First-principles data

GGA-PBEsol run on MoPdNi2Ge2 (molybdenum palladium nickel germanide) [P4mm], -1.5% uniaxial strain along [001] finished: DOS near E_F (about ±0.2 eV) = 0.828 states/eV per atom, E_strained − E_unstrained = 1.709 meV per atom, uniaxial stress (+ tensile, − compressive) = -2.737 GPa
r²SCAN run on intermetallic YAuAgAl [F-43m] finished: DOS near E_F (about ±0.2 eV) = 0.356 states/eV per atom, mean Fermi velocity ⟨v_F⟩ = 7.239 10⁵ m/s, polarization-averaged intraband plasma energy = 5.143 eV, direction-averaged ρλ = 14.57 10⁻¹⁶ Ω m²
HSE run on intermetallic CuGaAl [F-43m] finished: DOS near E_F (about ±0.2 eV) = 0.242 states/eV per atom, mean Fermi velocity ⟨v_F⟩ = 13.61 10⁵ m/s, Voigt–Reuss–Hill shear modulus = 46.87 GPa, E_Hill = 120.3 GPa, elastic stiffness coefficient c11 = 136.9 GPa, elastic stiffness coefficient c12 = 70.25 GPa
HSE run on fluorite-type CoSi2, +4.5% shear strain between [110] and [001] finished: DOS near E_F (about ±0.2 eV) = 0.265 states/eV per atom, mean Fermi velocity ⟨v_F⟩ = 9.453 10⁵ m/s, E_strained − E_unstrained = 8.039 meV per atom, shear stress σ_s = 4.359 GPa
r²SCAN run on intermetallic SrHg3Ga [I4mm], +0.75% uniaxial strain along [100] finished: DOS near E_F (about ±0.2 eV) = 0.414 states/eV per atom, E_strained − E_unstrained = 0.148 meV per atom, uniaxial stress (+ tensile, − compressive) = 0.289 GPa
r²SCAN run on rocksalt HfN, +3.6% shear strain between [001] and [110] finished: DOS near E_F (about ±0.2 eV) = 0.291 states/eV per atom, mean Fermi velocity ⟨v_F⟩ = 11.13 10⁵ m/s, E_strained − E_unstrained = 6.191 meV per atom, shear stress σ_s = 4.632 GPa
MS-PBEl run on YCuP (yttrium copper phosphide) [P-62m] finished: DOS near E_F (about ±0.2 eV) = 0.792 states/eV per atom
vdW-DF3-opt1 run on HfTaCd [P4/nmm] finished: DOS near E_F (about ±0.2 eV) = 0.704 states/eV per atom
rSCAN run on intermetallic Ba2SrNa [Cmmm] finished: DOS near E_F (about ±0.2 eV) = 1.295 states/eV per atom, mean Fermi velocity ⟨v_F⟩ = 2.527 10⁵ m/s
HSE run on intermetallic Li2CdIn [F-43m] finished: DOS near E_F (about ±0.2 eV) = 0.226 states/eV per atom, mean Fermi velocity ⟨v_F⟩ = 12.47 10⁵ m/s
r²SCAN run on Ba2HfFeO6 (barium hafnium iron oxide) [Fm-3m] finished: DOS near E_F (about ±0.2 eV) = 0.151 states/eV per atom, spin polarization near E_F = 100 %, maximum local spin moment = 3.486 μ_B
HSE run on Ti5In [P4/mmm] finished: DOS near E_F (about ±0.2 eV) = 0.723 states/eV per atom
r2SCAN+rVV10 run on LiAg2Ge (lithium silver germanide) [Fm-3m] finished: DOS near E_F (about ±0.2 eV) = 0.234 states/eV per atom, mean Fermi velocity ⟨v_F⟩ = 10.99 10⁵ m/s, polarization-averaged intraband plasma energy = 6.836 eV, direction-averaged ρλ = 11.62 10⁻¹⁶ Ω m²
optB86b-vdW run on TaC [P-62m], on the lattice of TaN finished: DOS near E_F (about ±0.2 eV) = 0.668 states/eV per atom
WC run on intermetallic AgGa3 [P4/mmm] finished: DOS near E_F (about ±0.2 eV) = 0.334 states/eV per atom
DFT-LDA run on intermetallic CuPd2In [Fm-3m] finished: DOS near E_F (about ±0.2 eV) = 0.394 states/eV per atom, mean Fermi velocity ⟨v_F⟩ = 8.168 10⁵ m/s
GGA-PBEsol run on Zr2BiSb [R3m] finished: DOS near E_F (about ±0.2 eV) = 0.300 states/eV per atom, mean Fermi velocity ⟨v_F⟩ = 3.022 10⁵ m/s
HSE run on Ta2NbAsSb2 [Amm2] finished: DOS near E_F (about ±0.2 eV) = 0.154 states/eV per atom, Voigt–Reuss–Hill shear modulus = 91.57 GPa, E_Hill = 229.6 GPa, Poisson's ratio ν_H in the Hill approximation = 0.254, polycrystalline longitudinal sound velocity = 5.043 km s⁻¹, aggregate shear-wave velocity V_S = 2.898 km s⁻¹
HSE run on intermetallic Ti3WRu2 [P4/mmm] finished: DOS near E_F (about ±0.2 eV) = 0.460 states/eV per atom
optB88-vdW run on intermetallic LaPdGa [P-6m2] finished: DOS near E_F (about ±0.2 eV) = 0.806 states/eV per atom, mean Fermi velocity ⟨v_F⟩ = 4.401 10⁵ m/s
MGGAC run on Ru3Cu2Ag [P3m1] finished: DOS near E_F (about ±0.2 eV) = 0.741 states/eV per atom, spin polarization near E_F = -12.45 %, maximum local spin moment = 1.149 μ_B
GGA-PBEsol run on MnNi5P [P4/mmm] finished: DOS near E_F (about ±0.2 eV) = 0.426 states/eV per atom, spin polarization near E_F = 61.04 %, Voigt–Reuss–Hill shear modulus = 94.28 GPa, E_Hill = 245.8 GPa, elastic stiffness coefficient c11 = 303.7 GPa, elastic stiffness coefficient c12 = 169.1 GPa
DFT-LDA run on CrRh [P4/mmm] finished: DOS near E_F (about ±0.2 eV) = 0.891 states/eV per atom, mean Fermi velocity ⟨v_F⟩ = 4.357 10⁵ m/s
DFT-LDA run on ScHfN2 (scandium hafnium nitride) [P63/mmc] finished: DOS near E_F (about ±0.2 eV) = 0.269 states/eV per atom